DFT results

* polar orthorhombic HfO2, interstitial Ti diffusion, charge state +2, unpaired electrons: 2: RPA+ on HSE06's orbitals (remark: r2SCAN's barrier changed by +0.40 eV from the smaller supercell to the larger, so it may not be converged in the cell's size; If the spin changes on the way, to 0 unpaired electrons, the barrier in r2SCAN could be as low as 2.57 eV; In earlier runs, with structures that HSE06 relaxed itself, its barrier was 2.74 eV, so r2SCAN's may not suit this or the later methods; this method missed its lab check) diffusion barrier along [0 0 1] 2.83 eV
* ordered zinc-blende GeSi, interstitial N diffusion, charge state -1: DFT-HSE06 three-dimensional migration energy 1.21 eV
* wurtzite GaN, interstitial O diffusion, charge state 0: DFT-r2SCAN (remark: this method missed its lab check) diffusion barrier in the (0 0 1) plane 1.80 eV
* orthorhombic F3Y, interstitial Hf diffusion, charge state +2: DFT-r2SCAN (remark: At the highest saddle the closed shell isn't the lowest electronic state) migration energy barrier along the [0 1 0] direction 1.29 eV, upper bound to the energy barrier for migration in three dimensions 1.70 eV
* wurtzite BeO, vacancy-assisted diffusion of substitutional F on O sites, charge state +3: DFT-HSE06 (remark: The guest and the vacancy have formal charges of one sign, so they may repel, and be kept together only by the definition) migration energy in the (0 0 1) plane 2.24 eV, highest transition state energy for dopant hopping 1.40 eV
* Si (Fd-3m), Ga migration by the vacancy mechanism, diamond-cubic, on Si's site, paired with a vacancy of Si, charge 0, unpaired electrons: 1: DFT-r2SCAN three-dimensional migration energy 1.36 eV, highest transition state energy for dopant hopping 0.24 eV
* bixbyite O3Sc2, interstitial Ca diffusion, charge state +2: DFT-HSE06 three-dimensional migration energy 2.25 eV
* zinc-blende SeZn, interstitial Br diffusion, charge state +1: CCSD(T) embedded in RPA+ (remark: this method missed its lab check) three-dimensional diffusion barrier 0.68 eV
* α-quartz GeO2, interstitial Mn diffusion, charge state +2, unpaired electrons: 5: DFT-HSE06 migration energy barrier along the [0 0 1] direction 0.12 eV
* Sc5GeS4 (I4/m), S migration by the vacancy mechanism, path: the easiest: r2SCAN on a learned potential's paths migration energy barrier 2.98 eV
* InP (F-43m), Ni migration by the interstitial mechanism, zinc-blende, charge +1, unpaired electrons: 1: DFT-r2SCAN three-dimensional migration energy 0.73 eV
* wurtzite OZn, vacancy-assisted diffusion of substitutional Cd on Zn sites, charge state -2: RPA+ on HSE06's orbitals (remark: this method missed its lab check) three-dimensional diffusion barrier 1.17 eV
* zinc-blende AsGa, interstitial Ge diffusion, charge state 0: DFT-HSE06 three-dimensional migration energy 0.80 eV
* M'-YTaO4 (P2/c), O migration by the vacancy mechanism, charge: -2, path: the easiest: HSE06 on a learned potential's paths migration energy barrier 1.04 eV
* monoclinic O2Zr, interstitial Pd diffusion, charge state +2: DFT-r2SCAN migration energy in the (1 0 0) plane 3.51 eV, upper bound to the energy barrier for migration in three dimensions 3.91 eV
* zircon-type HfO4Si, interstitial Ga diffusion, charge state +1: DFT-r2SCAN migration energy barrier along the [0 0 1] direction 0.13 eV, upper bound to the energy barrier for migration in three dimensions 1.87 eV
* Al2O3, Ag migration by the interstitial mechanism, corundum, charge +1: DFT-HSE06 (remark: this method missed its lab check) diffusion barrier in the (0 0 1) plane 1.54 eV
* SiC, In migration by the interstitial mechanism, 3C, charge +3: CCSD(T) embedded in RPA+ (remark: this method missed its lab check) three-dimensional diffusion barrier 3.69 eV
* rutile O2Ti, vacancy-assisted diffusion of substitutional Y on Ti sites, charge state -5: DFT-HSE06 (remark: The guest and the vacancy have formal charges of one sign, so they may repel, and be kept together only by the definition) migration energy barrier along the [0 0 1] direction 2.04 eV, highest transition state energy for dopant hopping 1.59 eV
* orthorhombic Al6Ba2O11 (Pnnm, No. 58), interstitial Ba diffusion, ion charge: 2, path: the easiest: HSE06 on a learned potential's paths migration energy barrier 1.84 eV
* zinc-blende BN, vacancy-assisted diffusion of substitutional As on N sites, charge state +1: DFT-r2SCAN three-dimensional migration energy 7.25 eV, highest transition state energy for dopant hopping 4.75 eV
* Sn3Bi2Sb6 (R-3m), Sb migration by the interstitial mechanism, path: the easiest: r2SCAN+rVV10 on a learned potential's paths migration energy barrier 0.48 eV
* gamma-GeMg2O4, migration of the Mg vacancy, ion charge: 2, path: the easiest: HSE06 on a learned potential's paths migration energy barrier 0.75 eV
* zinc-blende AsB, vacancy-assisted diffusion of substitutional Y on B sites, charge state -3: DFT-HSE06 (remark: In r2SCAN the search met a form with two or more host atoms on other elements' sites, 1.8 eV under the path's top) three-dimensional migration energy 3.52 eV
* bixbyite O3Y2, interstitial Mo diffusion, charge state +2, unpaired electrons: 2: DFT-HSE06 (remark: If the spin changes on the way, to 4 unpaired electrons, the barrier in r2SCAN could be as low as 2.21 eV; If the spin changes on the way, to 4 unpaired electrons, the barrier in HSE06 could be as low as 2.28 eV) three-dimensional migration energy 2.74 eV
* chalcopyrite AlGaP2, migration of the Al vacancy, ion charge: 3, path: the easiest: r2SCAN on a learned potential's paths migration energy barrier 1.80 eV
* bixbyite In2O3, interstitial Br diffusion, charge state -1: RPA+ on HSE06's orbitals (remark: In r2SCAN a form with the displaced host atom further from the guest, or the host further rearranged, lies up to 0.3 eV below the lowest compact form; this method missed its lab check) three-dimensional diffusion barrier 1.84 eV
* zinc-blende GaP, interstitial Si diffusion, charge state +2: DFT-HSE06 three-dimensional diffusion barrier 1.03 eV
* fluorite-type F2Sr, migration of the F vacancy, charge state +1: DFT-r2SCAN migration energy for a nearest-neighbour jump of 2.90 Å 0.36 eV
* zinc-blende AlAs, interstitial B diffusion, charge state +1: RPA+ on HSE06's orbitals three-dimensional diffusion barrier 0.43 eV
* Si2N2O, B migration by the interstitial mechanism, orthorhombic, charge -1: DFT-HSE06 (remark: this method missed its lab check) diffusion barrier in the (0 0 1) plane 3.40 eV
* β-Ga2O3, vacancy-assisted diffusion of substitutional S on O sites, charge state 0: DFT-r2SCAN (remark: this method missed its lab check) diffusion barrier along [0 1 0] 3.37 eV